1. CaLa2Pd9 [R-3m]: r2SCAN hyperbolic spectral bandwidth Δ(ħω) 0.00 eV, average imaginary part of the interband relative permittivity (800–2500 nm) 36
2. Al1 Pd1 Zn2 [#194]: r2SCAN hyperbolic spectral bandwidth Δ(ħω) 0.00 eV, average imaginary part of the interband relative permittivity (800–2500 nm) 13
3. Y2Ir2Ga [Immm]: r2SCAN hyperbolic spectral bandwidth Δ(ħω) 0.00 eV, average imaginary part of the interband relative permittivity (800–2500 nm) 32
4. Ag10 Al2 Sr1 [#69]: r2SCAN hyperbolic spectral bandwidth Δ(ħω) 0.00 eV, average imaginary part of the interband relative permittivity (800–2500 nm) 54